Q: What does HSE06 give for a v_O× center (next to 1 Hf and 2 V) in orthorhombic V4HfTiO10 (Amm2) (48-atom supercell) (remark: doubtful: two programs disagree under PBEsol)?
A: The net μ_spin per cell is 24 μB.

Q: What does PBEsol give for Ti3IrRhIn3 (P3)?
A: The DOS within ~0.4 eV of EF is 0.611 states/eV per atom.

Task: estimate the r2SCAN+rVV10 result for the (11-20) face of rhombohedral Ru2PtNiAl4 (R-3m) (film thickness 6.3 Å).
Answer: DOS within ~0.2 eV of EF 0.518 states/eV per atom

Q: What does HSE06 give for the (0 0 1) face of monoclinic SnGeO4 (C2/m) (film thickness 14.8 Å)?
A: The calculated band gap Eg is 4.13 eV.

Task: estimate the PBEsol result for a V_K× center (site 2 of 2) in rhombohedral K2SnTeO6 (R3) (40 atoms per supercell, pure elements as reference).
Answer: E_form 4.63 eV

Task: estimate the HSE06 result for monoclinic ZnCdTaN3 (C2/m) (remark: doubtful: it includes the strain energy of another functional's geometry).
Answer: formation energy -0.27 eV per atom

Task: estimate the r2SCAN result for the (1 1 0) face of orthorhombic AgCuAu2Sn2 (Cmme) (film thickness 8.0 Å).
Answer: average nearest-neighbor distance ⟨dNN⟩ 2.685 Å, extent of the slab's atomic coordinates along the surface normal 5.904 Å and min. internuclear distance 2.634 Å

Q: What does PET-OMat-S (machine-learned potential) give for monoclinic Ti2Nb4Mo8AlAg (C2/m)?
A: The compression modulus is 184 GPa.